First-principles data

monoclinic AsS2SbSe (P21/c, no. 14) by r2SCAN+D4 => mass density 4.35 g cm⁻³, energy above the lowest-energy combination of other phases 11 meV atom⁻¹